First-principles data

| Crystal | Symmetry | Method | Electron effective mass [m_e] |
|---|---|---|---|
| BiSbTe₂Cl₂ | Pm | r2SCAN+D3(BJ) | 0.20 |
| Ag₂GaBSeS₃ | P1 | HSE | 0.20 |